DFT results

Crystal, Functional, Remark, "log10 of the site-normalized backward rate constant in s⁻¹ at unit coverages, 300 °C"
reaction Ru(EtCp)* + O* → Ru(cyclo[C(CHCH3)CHCHCHCH])* + OH* on Ru(10-11), harmonic transition-state theory on optB88-vdW//rev-vdW-DF2, "the same calculation in rev-vdW-DF2 missed its lab check on barriers; an adsorbate's ring lies on the surface, and has nearly left its metal; the barrier may be too low, as DFT didn't follow the whole path", 3.4